Crystal & System & Theory & Remark & Harmonic vibrational frequency [cm-1] & ω$_{harm}$ (D in place of H) [cm-1] \\
\hline
a-SiO$_2$ with 4.1 surface OH sites per nm² & band of the symmetric Si-Cl stretch of Cl bonded to Si (one mode per cell) at the reacting site after the step O-H* + SiCl4 → O-SiCl3* + HCl, in-plane cell area of 1.5 nm² & r2SCAN+rVV10 & such values missed their lab check in r2SCAN+rVV10; one small patch, and a learned potential made the glass; the product may have lower forms; less sure, as it couples to atoms that were held & 453 & 453 \\